Computed values

crystal	symmetry	theory	result
Ti6SiTe2	P-62m	r²SCAN	number of 3d electrons per titanium atom in filled states 3.1; occupied Ti 3d band center relative to the Fermi level -1.62 eV; number of 3p electrons per silicon atom in filled states 3.2; occupied Si 3p band center relative to the Fermi level -3.28 eV; number of 5s electrons per tellurium atom in filled states 1.6; occupied Te 5s band center relative to the Fermi level -13.35 eV
Y3CrGa3Ge2	P-62m	r²SCAN	number of 4p electrons per gallium atom in filled states 2.2; occupied Ga 4p band center relative to the Fermi level -3.22 eV; number of 4s electrons per germanium atom in filled states 1.3; occupied Ge 4s band center relative to the Fermi level -8.94 eV; number of 4p electrons per germanium atom in filled states 3.0; occupied Ge 4p band center relative to the Fermi level -2.91 eV
Hf2CTe	P63/mmc	r²SCAN	number of 5d electrons per hafnium atom in filled states 3.0; number of 2p electrons per carbon atom in filled states 3.4; occupied C 2p band center relative to the Fermi level -3.91 eV; number of 5s electrons per tellurium atom in filled states 1.6; occupied Te 5s band center relative to the Fermi level -12.83 eV; number of 5p electrons per tellurium atom in filled states 4.4
Hg3SnH4	P-1	r²SCAN	number of 5d electrons per mercury atom in filled states 10; occupied Hg 5d band center relative to the Fermi level -7.20 eV; number of 5s electrons per tin atom in filled states 1.8; occupied Sn 5s band center relative to the Fermi level -7.04 eV; number of 5p electrons per tin atom in filled states 2.9; occupied Sn 5p band center relative to the Fermi level -3.03 eV
Cu₃YSe₃	R3̄	r²SCAN	number of 4d electrons per yttrium atom in filled states 2.0; number of 3d electrons per copper atom in filled states 9.8; Cu 3d-band center vs. VBM (occupied states) -2.33 eV; number of 4p electrons per selenium atom in filled states 4.8; Se 4p-band center vs. VBM (occupied states) -4.01 eV
Zr₄AsN₂S	P6̄m2	r²SCAN	number of 2p electrons per nitrogen atom in filled states 4.1; occupied N 2p band center relative to the Fermi level -5.44 eV; number of 3p electrons per sulfur atom in filled states 4.6; occupied S 3p band center relative to the Fermi level -5.62 eV
IrRu₅V₆	P2/m	r²SCAN	number of 3d electrons per vanadium atom in filled states 3.8; occupied V 3d band center relative to the Fermi level -2.61 eV; number of 4d electrons per ruthenium atom in filled states 7.3; occupied Ru 4d band center relative to the Fermi level -3.25 eV; number of 5d electrons per iridium atom in filled states 7.9; occupied Ir 5d band center relative to the Fermi level -4.00 eV
Fe₃Te₄O₁₂	P2₁/c	r²SCAN+U	number of 2p electrons per oxygen atom in filled states 5.0; O 2p-band center vs. VBM (occupied states) -4.04 eV